DFT results

* AsO5W (space group C2/c): r2SCAN+U effective mass of electrons 1.00 m_0
* sodium tungsten phosphide (Na6WP4) (space group P63mc): r2SCAN effective mass of electrons 2.20 m_0
* dysprosium thulium copper oxide (DyTmCu2O4) (space group P-3m1): r2SCAN effective mass of electrons 0.77 m_0
* PuVO5 (space group C2/c): r2SCAN effective mass of electrons 12.00 m_0
* AuO4S (space group C2/c): r2SCAN effective mass of electrons 17.00 m_0
* AgS2Sb (space group Pnma): r2SCAN effective mass of electrons 0.43 m_0
* C11H12Br2N2Pd (space group P-1): r2SCAN+rVV10 effective mass of electrons 8.10 m_0
* F7O5V4 (space group P1): r2SCAN+U effective mass of electrons 2.10 m_0
* GeO5SrTi (space group P21/c): r2SCAN effective mass of electrons 1.60 m_0
* C8H22I6N2Sn2 (space group C2/c): r2SCAN+rVV10 effective mass of electrons 1.40 m_0
* europium bismuth tungsten oxide (EuBiW2O9) (space group Pnma): r2SCAN effective mass of electrons 44.00 m_0
* F2MnSr2Te2 (space group P-4m2): r2SCAN effective mass of electrons 1.50 m_0